Computed values

* As4S5 (space group P21), on the lattice of P4S5: r²SCAN+D3(BJ) (remark: without LO-TO splitting) ω_max(Γ) 394 1/cm
* Pb₂AcAgSe₄ (space group I4/mmm), on the lattice of NaAcPb2Se4: DFT-PBEsol (remark: without LO-TO splitting) ω_max(Γ) 156 1/cm